With r2SCAN, we obtain for SnZn$_{3}$Pd$_{4}$La$_{4}$ (#6) a cell volume per atom of 22.2 Å³/atom.

With HSE06+D3(BJ), we obtain for a $\mathrm{P_{S}}$ center (site 1 of 2) in ordered GaTe$_{0.125}$Se$_{0.625}$S$_{0.25}$ (#1) (site fraction 1/4) (remark: doubtful) a net spin magnetisation per cell of 0.500 Bohr magnetons and a maximum atom-resolved spin moment of 0.141 Bohr magnetons.

With PBEsol, we obtain for a neutral $\mathrm{B_{i}}$ center in FeCo (#99) (cell size N$_{atoms}$ = 32) a max. displacement of host atoms of 0.409 angstrom.

Calculations on the (101) surface of V4Fe5Ga (P4/mmm) (8.4 Å film) with r2SCAN (remark: doubtful) yield a net magnetization of 0.43 μ_B/atom.

Calculations on HfZrTi2S8 (P2/m) with HSE06+D3(BJ) yield a photon energy at which the absorption coefficient reaches 10 μm⁻¹ of 1.853 eV, a reflectance at 589 nm of 37.76 %, a refractive index n (λ = 589 nm) of 3.971, an Im(ñ) at 589 nm of 0.900, a refractive index n (λ = 193 nm) of 2.019 and an Im(ñ) at 193 nm of 1.716.

Calculations on a $\mathrm{Ga_{Zn}}$ center (site 6 of 6) in ZnO (#156) (site fraction 1/18) with r2SCAN yield a length of lattice vector a of 3.236 angstrom, a lattice constant c of 15.73 angstrom, a mean dopant-site bond length (CN = 4) of 1.879 angstrom and a relative change in volume per atom of 0.679 %.

Calculations on AlIn$_{2}$BAs$_{4}$ (#38) with HSE06 yield a calculated band gap of 0.25 eV.

With HSE06, we obtain for a (111) film of K2TcCl6 (about 11 Å thick, with Rb for the outermost K) a calculated band gap of 0.00 eV.

With PBEsol, we obtain for the (010) face of ordered Ga$_{0.6}$Al$_{0.4}$As$_{0.8}$Sb$_{0.2}$ (#8) (4.1 Å slab) a VBM depth below vacuum of 5.28 eV.

With HSE12, we obtain for the (100) surface of H2MnOCl2 (Pnma) (4.4 Å film) a net magnetization of 0.83 μ_B/atom.

Calculations on a $\mathrm{Ga_{Al}}$ center in AlNb$_{5}$ (#12) (site fraction 1/4) with r²SCAN+D3(BJ)+SOC yield a DOS within ~0.4 eV of E$_{F}$ of 0.872 states/eV per atom.

Calculations on Hg$_{2}$GePbP$_{4}$ (#82) with MS1 yield a formation energy per atom of 0.13 eV atom⁻¹.

With LDA, we obtain for the (110) face of CsHO (#62) (9.2 Å slab) (remark: doubtful: it includes the strain energy of another functional's geometry) a surface energy γ of 0.23 J/m².

With LDA, we obtain for the (11$\bar{2}$0) face of wurtzite CuH (4.2 Å slab) an EA of 4.11 eV.

Calculations on a sheet of CuTeSeCl (P21/c) (1 layer) with MS1 yield an EA of 3.96 eV.

With BEEF-vdW, we obtain for ordered ZrTe$_{0.5}$Se$_{0.5}$ (#38) a DOS within ~0.4 eV of E$_{F}$ of 0.470 states/eV per atom and an energy of mixing ΔE$_{mix}$ (reference states: ZrTe and ZrSe, both in space group P63/mmc) of 36.38 meV/atom.